Computed values

amorphous SiO2 with 4.1 Si-CH3 per nm², surface O atom (bonded to Si, and to Si of the adsorbate; 2.3 Å below the adsorbate-free surface's top heavy atom) beside reacted SiCl4 (split into Cl3Si (on O) and Cl (on Si)), coverage 0.69 per nm² by r²SCAN ΔSCF on r²SCAN+rVV10 geometries (remark: its lab check passed, but had no case like this; one small patch, and a learned potential made the glass; other products may be lower) => O 1s core-level binding energy (CLBE, from the surface's pre-adsorption vacuum level, aligned to one measured peak) 537.62 eV, binding energy offset of the oxygen 1s photoemission peak from the substrate's own peak 0.29 eV, ΔBE_initial(O 1s) vs. substrate peak 0.34 eV, final-state contribution to the O 1s core-level shift relative to the substrate peak -0.05 eV
HfO2(-111) (monoclinic, hydroxylated, 2.3 terminal OH nm⁻² + 2.3 bridging OH nm⁻²), surface O atom (bonded to 2 Hf, and to C of the adsorbate; 0.9 Å below the adsorbate-free surface's top heavy atom) beside intact adsorbed MeCHO, coverage 0.76 per nm² by PBEsol ΔSCF on r²SCAN+rVV10 geometries (remark: its lab check passed, but had no case like this; a bond of the surface opens) => O 1s core-level binding energy (CLBE, from the surface's pre-adsorption vacuum level, aligned to one measured peak) 536.47 eV, binding energy offset of the oxygen 1s photoemission peak from the substrate's own peak 1.13 eV
amorphous Al2O3 with 7.2 OH groups/nm², surface O atom (bonded to H and 2 Al; donating an H bond to O; 2.5 Å below the adsorbate-free surface's top heavy atom) beside intact adsorbed SiCl4, coverage 0.90 per nm² by r²SCAN ΔSCF on r²SCAN+rVV10 geometries (remark: its lab check passed, but had no case like this; one small patch, and a learned potential made the glass; the surface is metastable, as it has a lower form; a bond of the surface opens) => O 1s core-level binding energy (CLBE, from the surface's pre-adsorption vacuum level, aligned to one measured peak) 538.12 eV, binding energy offset of the oxygen 1s photoemission peak from the substrate's own peak 2.09 eV, ΔBE_initial(O 1s) vs. substrate peak 1.50 eV, final-state contribution to the O 1s core-level shift relative to the substrate peak 0.59 eV